When TiMnRhSi in F-43m is calculated with MACE-MPA-0 (machine-learned potential), the Voigt–Reuss–Hill shear modulus is 118.8 GPa, the polycrystalline Young's modulus (Hill) is 300.6 GPa, the elastic stiffness constant C11 is 369.8 GPa, the elastic stiffness constant C12 is 135.9 GPa, the elastic stiffness constant C44 is 120.0 GPa and the Poisson's ratio (Hill) is 0.266.